Crystal, Symmetry, System, Theory, Remark, Result
rock-salt HfN, Fm-3m, "Pt substituting for Hf, 1 in 16", r2SCAN+SOC, -, density of states within about 0.4 eV of the Fermi level 0.282 states/eV per atom
Y5IrRhO12, C2, -, optPBE-vdW, -, density of states within about 0.4 eV of the Fermi level 0.382 states/eV per atom; spin polarisation near the Fermi level 3.55 %; largest spin moment on one atom 0.767 μB
BaSrPdAg, F-43m, -, WC, -, density of states within about 0.4 eV of the Fermi level 0.521 states/eV per atom
Mn2AlB2 MAB phase, Cmmm, "P substituting for B, 1 in 10", r2SCAN, doubtful, density of states within about 0.4 eV of the Fermi level 0.468 states/eV per atom; spin polarisation near the Fermi level -23.85 %; net spin moment of the cell 13.75 μB; largest spin moment on one atom 2.479 μB
PtNi3Ge2, P4mm, -, HISS, -, density of states within about 0.4 eV of the Fermi level 0.148 states/eV per atom; shear modulus (Hill average) 59.27 GPa; Young's modulus (Hill average) 162.3 GPa; elastic constant C11 250.4 GPa; elastic constant C12 192.6 GPa; elastic constant C13 153.9 GPa
Cu3SbS4, Pmn21, "Nb substituting for Sb, 1 in 4", HSE06, -, density of states within about 0.4 eV of the Fermi level 0.014 states/eV per atom
YPd4Au3, Pmma, -, MS0, -, density of states within about 0.4 eV of the Fermi level 0.362 states/eV per atom
TiP-type ZrP, -, "B substituting for P (site 1 of 2), 1 in 16", PBEsol, -, density of states within about 0.4 eV of the Fermi level 0.313 states/eV per atom
Hf6TiN7, R-3m, -, rev-vdW-DF2, -, density of states within about 0.4 eV of the Fermi level 0.321 states/eV per atom
Hf4PtPd, P4/mmm, -, PBEsol, -, density of states within about 0.4 eV of the Fermi level 0.593 states/eV per atom
Zr5Te6, P-3m1, "Na substituting for Zr (site 1 of 4), 1 in 15", PBEsol, -, density of states within about 0.4 eV of the Fermi level 0.672 states/eV per atom
CaLa2Zn, Immm, "neutral La-on-Zn antisite, 36-atom cell", HSE06, -, density of states within about 0.4 eV of the Fermi level 0.761 states/eV per atom
Co2AlGe, P4/mmm, "neutral Al vacancy, 32-atom cell", LDA, -, density of states within about 0.4 eV of the Fermi level 0.533 states/eV per atom
As2Te5, C2/m, "neutral As vacancy, 35-atom cell", MS-B86bl, -, density of states within about 0.4 eV of the Fermi level 0.326 states/eV per atom
BaAuAl6, P4/mmm, -, r2SCAN+SOC, -, density of states within about 0.4 eV of the Fermi level 0.238 states/eV per atom
TiAl2, C2/m, "Cd substituting for Ti, 1 in 18", HSE03, -, density of states within about 0.4 eV of the Fermi level 0.370 states/eV per atom